DFT results

[DD-r2SCAN] α-Al2O3 in R-3c, Cl on O's site next to Zr on Al's site, in its lowest form at each charge (remark: the spin is unsure; the supercell may bias an open shell's anisotropy; not checked against measurements): dE_f/dε for biaxial strain in the (001) plane, tension positive, q = 0 = -715 meV/%, strain derivative of the defect formation energy for uniaxial stress along [100] (tensile strain positive), charge state 0, minimum over defect orientations = -271 meV/%, rate of change of the formation energy with uniaxial-stress tensile strain along [100], q = 0, highest value over orientations = -229 meV/%
[HSE06] cubic In2O3, Mg–vacancy complex (Mg_In–V_In), minimum-energy configuration at every charge state (remark: the supercell may bias an open shell's anisotropy; not checked against measurements): minimum dE_f/dε over defect orientations for biaxial tensile strain in the (001) plane, charge state 0 = -40 meV/%, upper bound over defect orientations of the formation energy change per unit tensile biaxial strain in the (001) plane, defect charge 0 = 32 meV/%, strain derivative of the defect formation energy for uniaxial stress along [110] (tensile strain positive), charge state 0, minimum over defect orientations = -49 meV/%, rate of change of the formation energy with uniaxial-stress tensile strain along [110], q = 0, highest value over orientations = 22 meV/%
[r2SCAN] monoclinic Ga2O3, C–Fe complex (C_O–Fe_Ga), minimum-energy configuration at every charge state (remark: the supercell may bias an open shell's anisotropy; not checked against measurements): slope of defect formation energy vs. (001) biaxial tensile strain, charge state +1, Fermi level at VBM = -215 meV/%, linear coefficient of E_f(ε) for uniaxial stress in the [100] direction, ε > 0 in tension, charge state +1, εF at the VBM = -88 meV/%
[DD-r2SCAN] alpha-quartz SiO2 in P3221, C on Si's site next to Ge on Si's site, in its lowest form at each charge (remark: the supercell may bias an open shell's anisotropy; not checked against measurements): slope of defect formation energy vs. (001) biaxial tensile strain, charge state +1, Fermi level at VBM = 66 meV/%, dE_f/dε for uniaxial stress ∥ [100] (ε > 0 in tension, q = +1, EF = E_VBM, min. over orientations) = 2 meV/%, upper limit over orientations of the formation energy vs. tensile strain slope, uniaxial stress along [100], charge +1, Fermi energy at the valence band edge = 73 meV/%
[HSE06] periclase (MgO), B–Ti complex (B_Mg–Ti_Mg), minimum-energy configuration at every charge state (remark: not checked against measurements): lower bound over defect orientations of the formation energy change per unit tensile biaxial strain in the (001) plane, charge +3, Fermi level at VBM = -106 meV/%, maximum dE_f/dε over defect orientations for biaxial tensile strain in the (001) plane, q = +3, EF at the VBM = -73 meV/%, dE_f/dε for uniaxial stress ∥ [110] (ε > 0 in tension, q = +3, EF = E_VBM, min. over orientations) = -72 meV/%, upper limit over orientations of the formation energy vs. tensile strain slope, uniaxial stress along [110], charge +3, Fermi energy at the valence band edge = -4 meV/%
[HSE06] rutile GeO2, Cr substitutional on Ge, minimum-energy configuration at every charge state (remark: the supercell may bias an open shell's anisotropy; not checked against measurements): slope of defect formation energy vs. (001) biaxial tensile strain, charge state -1, Fermi level at VBM = -45 meV/%, linear coefficient of E_f(ε) for uniaxial stress in the [100] direction, ε > 0 in tension, charge state -1, εF at the VBM = -12 meV/%
[r2SCAN] beta-Si3N4, Fe interstitial, minimum-energy configuration at every charge state (remark: the supercell may bias an open shell's anisotropy; not checked against measurements): slope of defect formation energy vs. (001) biaxial tensile strain, charge state +1, Fermi level at VBM = -30 meV/%, linear coefficient of E_f(ε) for uniaxial stress in the [100] direction, ε > 0 in tension, charge state +1, εF at the VBM = -9 meV/%
[HSE06] alpha-CaF2, Y–vacancy complex (Y_Ca–V_F), minimum-energy configuration at every charge state (remark: the supercell may bias an open shell's anisotropy; not checked against measurements): slope of defect formation energy vs. (001) biaxial tensile strain, charge state +1, Fermi level at VBM = -1 meV/%, linear coefficient of E_f(ε) for uniaxial stress in the [110] direction, ε > 0 in tension, charge state +1, εF at the VBM = 0 meV/%